Computed values

[DFT-r2SCAN] SrPd4Si4 in I4/m: adsorption energy of H less that of CO by r2SCAN = 0.59 eV
[DFT-r2SCAN] RuZr6O in #2 (remark: +2.31 eV on another face): adsorption energy of H less that of CO by r2SCAN = 2.70 eV
[DFT-r2SCAN] OsEr2 in #62 (remark: +1.58 eV and +2.50 eV on other faces): adsorption energy of H less that of CO by r2SCAN = 2.00 eV
[DFT-r2SCAN] AuLa2 in #62 (remark: +1.76 eV on another face): adsorption energy of H less that of CO by r2SCAN = 1.96 eV